Simulation summary

BiCaNaCl₆ (P3̄1c) / r²SCAN+rVV10 / mean Bader basin volume (Na): 9.6 Å³ / mean Bader basin volume (Ca): 13.0 Å³ / mean Bader basin volume (Bi): 20.2 Å³ / mean Bader basin volume (Cl): 34.2 Å³
Al₂NiSc₆ (P6̄2m) / r2SCAN / reflectance (450 nm): 43 % / reflectance (550 nm): 47 % / reflectance (633 nm): 49 % / reflectance (650 nm): 50 %